| crystal | case | method | remark | (+2/+1) charge transition level above the VBM of monoclinic HfO₂ [eV] |
|---|---|---|---|---|
| O vacancy near the interface of the (001) face of monoclinic HfO₂ on amorphous SiO₂ | distance to interface 2 = 0.8 Å, in m-HfO₂ | TASK | one site in one model; a lower state of another sort isn't counted; the same calculation in HSE06 missed its lab check | 3.20 |